First-principles data

Calculations on Mg2Rh5GaB2 in No. 127 with r²SCAN yield an average Bader charge of Mg of 1.63 e, an average Bader charge of Rh of -0.74 e, an average Bader charge of Ga of 0.46 e and an average Bader charge of B of -0.02 e.